Within DFT-PBEsol, CdSiN2 (R-3m) is found to have a density of states within about 0.2 eV of the Fermi energy of 0.203 states/eV per atom and a Fermi-surface average of v_F of 2.523 10⁵ m/s.
Within r²SCAN-L, triclinic CsSiSe3 (P-1, #2) is found to have a mean atomic volume of 33 A^3/atom.
Within PET-MAD-S 1.6 (machine-learned potential), monoclinic TiTaSi2 (P2/m, #10) is found to have a mean atomic volume of 15 A^3/atom.
Within DFT-HSE06, La2LiCuZn4 (Amm2) is found to have a calculated band gap of 0.0 eV.
Au2ZnGa2 (P-3m1) (on the lattice of Pt2ZnGa2) was studied in MACE-MPA-0 (machine-learned potential), where its min. optical phonon freq. at Γ (imag. as negative) equals 57.68 cm-1.
β-Si3N4 (P63/m, #176) (sheared by +3.38% between the [0001] and [11-20] axes) was studied in DFT-HSE06, where its min. optical phonon freq. at Γ (imag. as negative) equals 183.1 cm-1.
tetragonal Lu2SiGeS2 (P-4m2, #115) was studied in DFT-PBEsol, where its density of states within about 0.4 eV of the Fermi energy equals 0.299 states/eV per atom, its maximum zone-centre vibrational frequency of the computational cell equals 321.8 cm-1 and its energy of mixing ΔE_mix (reference states: LuGeS and LuSiS, both in space group P4/nmm) equals 3.752 meV atom⁻¹.
Within GW (G0W0@r²SCAN), cubic MgBe3Se4 (P-43m, #215) is found to have a calculated band gap of 4.2 eV.
Within DFT-PBEsol, CaPd2Ga3 (P6/mmm) is found to have a min. optical phonon freq. at Γ (imag. as negative) of 56.15 cm-1, an e-ph resistivity at 300 K (I ∥ ab) of 25.75 micro-ohm cm, an e-ph resistivity at 300 K (I ∥ c) of 18.65 micro-ohm cm, an electron-phonon coupling parameter of 0.655 and an electron mean free path (EMFP) at 300 K of 5.522 nm.
Within MACE-MPA-0 (machine-learned potential), rhombohedral Ag2Li2SrP2 (R-3m, #166) is found to have an arithmetic mean of the Voigt and Reuss shear moduli of 30.95 GPa, a VRH Young's modulus of 78.35 GPa, an elastic constant C11 of 107.8 GPa, an elastic constant C12 of 34.23 GPa, an elastic constant C13 of 28.57 GPa and an elastic constant C33 of 104.0 GPa.
MoPt2Ni (P4/mmm) was studied in DFT-HSE06, where its bulk modulus B_0 equals 190 GPa.
Within rVV10, triclinic C2ClNO (P-1, #2) is found to have a min. optical phonon freq. at Γ (imag. as negative) of 58.28 cm-1.
Within DFT-PBEsol, tetragonal In2AsN (P4/mmm, #123) (at p = 4 GPa) (remark: without LO-TO splitting) is found to have a highest Γ-point phonon frequency of 275 cm-1.
Within DFT (LDA), orthorhombic In2Ga2P3Sb (Cmm2, #35) is found to have a mean atomic volume of 24 A^3/atom.
Within DFT-PBEsol, tetragonal ScGaN2 (P4/nmm, #129) is found to have a mean atomic volume of 10 A^3/atom.
Within DFT-r2SCAN, Ta2Cu (P21/m) is found to have a ρ of 14.77 g/cm3, a mean nearest-neighbour (NN) spacing of 2.665 angstrom, a cell length a of 2.779 angstrom, a unit-cell edge length b of 4.566 angstrom, a c of 7.560 angstrom and a β angle of the conventional unit cell of 94.37 deg.